Calculated properties

* amorphous Ga-Zn oxide (Ga:Zn = 1:2), O atom (bonded to 3 Zn; to 4 Zn without the defect; 2.43 Å from the defect) at interstitial H (charge -1; as H on metal; nearest metals Zn at 1.6 Å, Zn at 1.7 Å, Ga at 2.5 Å, Zn at 2.9 Å and Zn at 2.9 Å): r²SCAN (remark: not checked against measurements; a learned potential made the glass; usually not the lowest form at this charge; includes a lasting rearrangement of the glass; without the cell's charged background, about 0.2 eV higher per unit of positive charge; with the core hole its sign may differ) initial-state contribution to the O 1s binding energy shift from the average over O atoms in the defect-free film -0.50 eV, O 1s binding energy shift without final-state effects, relative to the same atom in the absence of the defect -0.58 eV
* amorphous GaZnO_x (Ga/Zn = 5/1), O atom (bonded to 3 Ga; 3.81 Å from the defect) at an O vacancy (charge 0; the missing O was bonded to 3 Ga; nearest metals Ga at 1.5 Å, Ga at 1.7 Å, Ga at 2.9 Å, Ga at 3.0 Å and Zn at 3.5 Å): r²SCAN (remark: not checked against measurements; a learned potential made the glass; with the core hole its sign may differ) initial-state contribution to the O 1s binding energy shift from the average over O atoms in the defect-free film -0.21 eV, O 1s binding energy shift without final-state effects, relative to the same atom in the absence of the defect -0.03 eV
* amorphous In-Zn oxide (In:Zn = 2:1), O atom (bonded to 2 In and 2 Zn; 3.63 Å from the defect) at interstitial H (charge +1; as a hydroxyl; nearest metals Zn at 2.4 Å, In at 2.6 Å, In at 2.8 Å, In at 2.9 Å and In at 3.0 Å): r²SCAN (remark: not checked against measurements; a learned potential made the glass; the structure isn't a minimum in HSE06; without the cell's charged background, about 0.2 eV higher per unit of positive charge; with the core hole its sign may differ) initial-state contribution to the O 1s binding energy shift from the average over O atoms in the defect-free film 0.68 eV, O 1s binding energy shift without final-state effects, relative to the same atom in the absence of the defect 0.04 eV
* amorphous In-Ga oxide (In:Ga = 1:5), O atom (bonded to 1 In and 2 Ga; 2.43 Å from the defect) at an O vacancy with two H 3.9 and 4.1 Å away (charge 0; as two H on metals; the missing O was bonded to 3 Ga; the metals nearest to the vacant site are Ga at 2.1 Å, Ga at 2.1 Å, Ga at 2.8 Å, Ga at 2.9 Å and Ga at 2.9 Å): r²SCAN (remark: not checked against measurements; a learned potential made the glass; includes a lasting rearrangement of the glass; with the core hole its sign may differ) initial-state contribution to the O 1s binding energy shift from the average over O atoms in the defect-free film -0.33 eV, O 1s binding energy shift without final-state effects, relative to the same atom in the absence of the defect -0.51 eV